Simulation summary

formula & symmetry & system & method & remark & result \\
\hline
IrCo$_7$Ni$_2$(110) & #12 & 9.8 Å slab & HSE06 & - & DOS within ~0.2 eV of E$_F$ 0.204 states/eV per atom; degree of spin polarisation around E$_F$ 0.90 %; maximum local spin moment 2.384 Bohr magnetons \\
Nb5Mo4 & I4/mmm & (110) surface, 13.6 Å film & HSE06 & - & DOS within ~0.2 eV of E$_F$ 0.692 states/eV per atom \\
BaY$_2$Ag$_3$(110) & #123 & 5.2 Å slab & PBEsol & doubtful & DOS within ~0.2 eV of E$_F$ 1.121 states/eV per atom \\
Y$_3$FeAg(010) & #11 & 7.6 Å slab & HSE06 & - & DOS within ~0.2 eV of E$_F$ 0.755 states/eV per atom \\
inverse Heusler Mn$_2$CoSb(110) & - & 6.3 Å slab & r²SCAN & - & DOS within ~0.2 eV of E$_F$ 0.400 states/eV per atom; degree of spin polarisation around E$_F$ 13.44 %; maximum local spin moment 3.865 Bohr magnetons \\
RuRhCoAl3 & P3m1 & (11-20) surface, 6.2 Å film & r²SCAN & - & DOS within ~0.2 eV of E$_F$ 0.588 states/eV per atom \\
PtNi$_2$Ge$_4$(0001) & #166 & 16.9 Å slab & LDA & - & DOS within ~0.2 eV of E$_F$ 0.367 states/eV per atom \\
ordered SrMg$_{0.5}$Zn$_{0.5}$ & #160 & - & r²SCAN & - & DOS within ~0.2 eV of E$_F$ 0.963 states/eV per atom; average v$_F$ 4.416 10⁵ m/s \\
SrCa4Au2 & P21/m & (001) surface, 8.1 Å film & r²SCAN & - & DOS within ~0.2 eV of E$_F$ 0.654 states/eV per atom \\
Co$_8$Sn(101) & #139 & 9.7 Å slab & HSE06 & doubtful: the run may have ended in a false, metastable or unconverged electronic or spin state & DOS within ~0.2 eV of E$_F$ 0.184 states/eV per atom; degree of spin polarisation around E$_F$ 5.48 %; maximum local spin moment 2.214 Bohr magnetons \\
TaAu$_5$(10$\bar{1}$0) & #189 & 4.3 Å slab & optB88-vdW & - & DOS within ~0.2 eV of E$_F$ 1.252 states/eV per atom \\
ZrTiCoPd & - & slab model of the (110) surface, ≈8-Å-thick layer with the outermost Co substituted by Ni, indices in the ordered crystal's lattice basis & optB88-vdW & - & DOS within ~0.2 eV of E$_F$ 0.971 states/eV per atom \\
MnFe$_2$Pt & #139 & - & HSE06 & not the ground state & DOS within ~0.2 eV of E$_F$ 0.454 states/eV per atom; degree of spin polarisation around E$_F$ -53.66 %; maximum local spin moment 3.914 Bohr magnetons \\
Ag$_2$MoBr$_6$ & #148 & - & OFR2 & - & DOS within ~0.2 eV of E$_F$ 0.554 states/eV per atom; degree of spin polarisation around E$_F$ 97.89 %; maximum local spin moment 1.934 Bohr magnetons \\
Sr$_3$RhN$_3$(0001) & #176 & 5.3 Å slab & PBEsol & - & DOS within ~0.2 eV of E$_F$ 1.246 states/eV per atom \\
Nb$_2$B$_3$(001) & #63 & 6.2 Å slab & r²SCAN+SOC & - & DOS within ~0.2 eV of E$_F$ 0.347 states/eV per atom \\
WNi$_2$(10$\bar{1}$0) & #191 & 14.0 Å slab & PBEsol & - & DOS within ~0.2 eV of E$_F$ 0.840 states/eV per atom \\
Ru2Si & C2/m & - & HSE06 & - & DOS within ~0.2 eV of E$_F$ 0.439 states/eV per atom \\
La$_2$PdAl$_2$ & #12 & - & HISS & - & DOS within ~0.2 eV of E$_F$ 0.577 states/eV per atom \\
Nb$_5$S$_2$(110) & #139 & 9.5 Å slab & r²SCAN & - & DOS within ~0.2 eV of E$_F$ 0.688 states/eV per atom \\
Zr$_2$MoGe$_2$ & #127 & - & HSE06 & - & DOS within ~0.2 eV of E$_F$ 0.246 states/eV per atom \\
Ta$_3$WRu$_2$(001) & #74 & 20.1 Å slab & PBEsol & - & DOS within ~0.2 eV of E$_F$ 0.662 states/eV per atom \\
ZrVSb & #139 & - & r²SCAN+D3(BJ)-ATM & - & DOS within ~0.2 eV of E$_F$ 0.559 states/eV per atom \\
Ca$_3$PtAl$_3$Sn$_2$ & - & slab model of the (10$\bar{1}$0) surface, ≈12-Å-thick layer with the outermost Ca substituted by Li, indices in the ordered crystal's lattice basis & PBEsol & - & DOS within ~0.2 eV of E$_F$ 0.504 states/eV per atom \\